Simulation summary

Compound	Case	Functional	¹³C Fermi contact term a [MHz]	b(¹³C) (where A∥ = a + 2b) [MHz]	Spin density integrated over the atom's Voronoi cell [electrons]	PAW-sphere s spin population of the atom [electrons]	l = 1 component of the spin population in the atom's PAW sphere [electrons]
4H-CSi	vanadium at the silicon position paired with a carbon interstitial, 4H polytype, charge 0, spin 1/2, on the quasi-cubic site of Si, about Cs symmetry, nucleus: C with 1 C at 1.34 Å, 2 Si at 1.85 Å and 1 V at 2.04 Å, 2.04 Å from the atom with the most spin	hybrid DFT (HSE06)	-22.4	7.90	0.027	-0.003	0.012